DFT results

[r²SCAN] monoclinic RbLiZnO2 (space group C2/c): net magnetic moment = 0.00 μB per atom
[r2SCAN+rVV10] tetragonal Cs3CdBr4Cl (space group I4/mcm): net magnetic moment = 0.00 μB per atom
[r²SCAN] trigonal Ca4Co2Al4Si9 (space group P-3m1): net magnetic moment = 0.00 μB per atom
[r2SCAN+rVV10] Cs3InI4 (space group R3m): net magnetic moment = 0.00 μB per atom
[r²SCAN] Cu3Ga (space group P63/mmc): net magnetic moment = 0.00 μB per atom
[r²SCAN] trigonal LiBe3AlO5 (space group P3m1): net magnetic moment = 0.00 μB per atom
[r²SCAN] RhTe (space group R-3m): net magnetic moment = 0.00 μB per atom
[r2SCAN+rVV10] orthorhombic LiPb2F5 (space group Cmc21): net magnetic moment = 0.00 μB per atom
[r²SCAN] hP12-tungsten diboride: net magnetic moment = 0.00 μB per atom
[r2SCAN+rVV10] tetragonal CaCoN (space group P42/mmc): net magnetic moment = 0.00 μB per atom
[r2SCAN+rVV10] Li2SiS3 (space group Cmc21): net magnetic moment = 0.00 μB per atom
[r²SCAN] Ga4Te (space group P-3m1): net magnetic moment = 0.00 μB per atom
[r²SCAN] hexagonal LaCu2 (space group P6/mmm): net magnetic moment = 0.00 μB per atom
[r²SCAN] cubic LiCu3TiSe4 (space group P-43m): net magnetic moment = 0.00 μB per atom
[r²SCAN] TaSbO5 (space group Cc): net magnetic moment = 0.00 μB per atom
[r²SCAN] rhombohedral MgPd2In2Sn (space group R3m): net magnetic moment = 0.00 μB per atom
[r2SCAN+rVV10] tetragonal K2Ac2Bi2O (space group I4/mmm): net magnetic moment = 0.00 μB per atom
[r²SCAN] hexagonal Ni2Sb2Te (space group P63mc): net magnetic moment = 0.00 μB per atom
[PBE] tetragonal BaRu2Si2 (space group I4/mmm): net magnetic moment = 0.00 μB per atom
[r2SCAN+rVV10] Ba2BiInSe5 (space group Cmc21): net magnetic moment = 0.00 μB per atom
[r2SCAN+rVV10] orthorhombic Ba2OI2 (space group Ibam): net magnetic moment = 0.00 μB per atom
[r²SCAN] LiAl2PN4 (space group I-42m): net magnetic moment = 0.00 μB per atom
[PBE] cubic CrBe3 (space group Pm-3m): net magnetic moment = 0.00 μB per atom
[r2SCAN+D4] alpha-GeSe (space group Pnma): net magnetic moment = 0.00 μB per atom
[r²SCAN] tetragonal BaCu5Se4 (space group I-4): net magnetic moment = 0.00 μB per atom
[r2SCAN+rVV10] Sr3Sn4Te7 (space group R3): net magnetic moment = 0.00 μB per atom
[r²SCAN] tetragonal Hf2SiO6 (space group I41/a): net magnetic moment = 0.00 μB per atom
[r²SCAN] orthorhombic dysprosium aluminate (DyAlO3) (space group Imma) (remark: 4f moments left out): net magnetic moment = 0.00 μB per atom
[r2SCAN+rVV10] Sr2InN (space group Pmma): net magnetic moment = 0.00 μB per atom
[r²SCAN] L12 PtCu3: net magnetic moment = 0.00 μB per atom
[PBE] cubic MnPtBi (space group F-43m): net magnetic moment = 1.38 μB per atom
[HSE06+D3] HfBrCl (space group R3m): net magnetic moment = 0.00 μB per atom